Computed values

When antifluorite PbMg2 (under 3 GPa) is calculated with r2SCAN, the calculated VBM–CBM gap is 0.23 eV.
When Sr2HfZrN4 (C2/m) (+1.5% uniaxial strain along [100]) is calculated with HSE06@PBE, the calculated VBM–CBM gap is 1.23 eV.